DFT results

We ran r²SCAN+U+rVV10 on FeC2O4·2H2O [C2/c] and found that its mean net atomic charge of Fe from Bader analysis is 1.53 e, its mean net atomic charge of H from Bader analysis is 0.65 e, its mean net atomic charge of C from Bader analysis is 1.74 e and its mean net atomic charge of O from Bader analysis is -1.27 e.
We ran r²SCAN+rVV10 on (O2)FeF6 [P-1] and found that its mean net atomic charge of Fe from Bader analysis is 2.28 e, its mean net atomic charge of O from Bader analysis is 0.32 e and its mean net atomic charge of F from Bader analysis is -0.49 e.